Simulation summary

| compound | space group | system | theory | result | measured |
|---|---|---|---|---|---|
| ZrPdSi₂ | Pmc2₁ | - | PW91 | formation energy -0.5 eV per atom | - |
| Co₃NiSi₈ | Pm3̄m | - | r2SCAN | volume 13 Å³ per atom | - |
| VNbC₂ | P6̄m2 | (0001) plane strained biaxially by -3% | PET-OMat-S (machine-learned potential) | energy relative to the unstrained cell 24.62 meV/atom; mean in-plane stress, positive in tension -14.82 GPa | - |
| Au₅Pd₃Sn₈ | P3̄m1 | (0001) plane strained biaxially by -0.75% | PBEsol | density of states within about 0.4 eV of the Fermi level 0.365 states/eV per atom; energy relative to the unstrained cell 1.038 meV/atom; mean in-plane stress, positive in tension -1.063 GPa | - |
| ZrRuSi | P6̄2m | (0001) biaxial strain, ε∥ = -3%, ε⊥ = 0 | PBE | density of states within about 0.2 eV of the Fermi level 0.436 states/eV per atom; energy relative to the unstrained cell 43.21 meV/atom; mean in-plane stress, positive in tension -15.45 GPa | - |
| Sb3AlAs4 | Pmm2 | on the lattice of In3AlAs4 | PBE | mean distance to the nearest neighbour 2.607 Å; mean distance from the Sb site to its 4 nearest neighbours 2.784 Å | - |
| InGaP₂ | P3m1 | - | LDA | theoretical band gap 0.6 eV | Ga0.5In0.5P (alloy, F-43m): band gap 1.9 eV (298 K, direct, random alloy (disordered Ga/In)) |
| Zn₃N₂O₈ | P2₁/c | - | PBEsol | lowest optical phonon at the zone centre (negative if imaginary) -52.55 cm⁻¹ | - |